## hydroxylated (101) face of α-cristobalite SiO2 with 4.9 OH nm⁻² present as single silanols, loss peak (mostly the O-H stretch of weakly hydrogen-bonded OH bonded to Si; the lower in wavenumber of 2 such) in the infrared difference spectrum (after less before, reacting groups only, field normal to the surface, 20 cm-1 line width) of the step O-H* + HfCp2Cl2 → O-Hf(C5H5)2Cl* + HCl, supercell cross-section 1.6 nm²
r2SCAN+rVV10 results
remark: not checked against measurements; the product may have lower forms
IR int. loss (normalized per cell, height-matched single line): 67 km/mol